Q: What does RPBE//rev-vdW-DF2 give for the decomposition of surface-bound SiH3SiH to surface-bound SiH3 and SiH on silicon-terminated TaSi2(10-12) (remark: not checked against measurements)?
A: The ΔE_rxn (species adsorbed separately) is -0.26 eV.